Computed values

With HSE06 hybrid DFT, we obtain for scheelite-type thorium germanate a computed Eg^dir of 6.08 eV and a computed band gap with SOC of 6.03 eV.

With HSE06 hybrid DFT, we obtain for PtSc7W12O48 in No. 1 a computed Eg^dir of 2.76 eV.